## amorphous HfO₂ surface with an OH density of 6.7 nm⁻², inhibitor layer of 1,2,4-triazole (bound by triazole + OH* → C2H2N3* + H2O), supercell area 1.19 nm², surface density 0.8 molecules per nm²
r²SCAN+rVV10 results
remark: one patch of a glass that a learned potential made
mean length of the N-Hf bonds to the surface: 2.28 Å
mean Bader charge of a molecule's largest adsorbed fragment: -0.71 e
change in the cell's dipole moment from the uninhibited surface (positive if its positive end points outward): -0.31 e Å